First-principles data

[DFT (r2SCAN)] ScCoRh2B (space group P4/mmm): plasma frequency ω_p = 2.64 eV, r.m.s. Fermi speed = 3.51 ×10⁵ m/s, ρ·λ = 26.4 ×10⁻¹⁶ Ω m², lowest plasma frequency ω_p = 2.37 eV, maximum plasma energy ħω_p = 3.11 eV, resistivity–mean free path product along the best axis = 18.4 ×10⁻¹⁶ Ω m²